α-cristobalite SiO2(101) with 4.9 F per nm², ligand transfer F* + SiCl3(CH3) → Cl* + SiFCl2(CH3), which hands Cl to a top Si atom (originally bonded to 3 O and 1 F), 1.63 nm² cell | RPBE//r²SCAN+rVV10 (remark: not checked against measurements) | adsorption energy of the unreacted molecule (negative = exothermic) 0.23 eV | reaction energy from the separated reactants to the separated products 0.07 eV | energy change from the separated reactants to the products as adsorbed, desorption not included 0.24 eV | energy of the desorbed gaseous product relative to its adsorbed state -0.17 eV
silicon (100)-(2×1) with a single hydrogen on each dimer atom, etch step (*Si)2(*SiH)SiF + HF(g) → (*Si)2SiF2 + *SiH2 (HF breaking the Si-Si dimer bond; biaxially strained by -2%), 1.14 nm² surface cell | ωB97M-V//r²SCAN+rVV10 with a CCSD(T) cluster correction (remark: not checked against measurements) | adsorption energy of the unreacted molecule (negative = exothermic) -0.34 eV | product energy with respect to the separated reactants -1.49 eV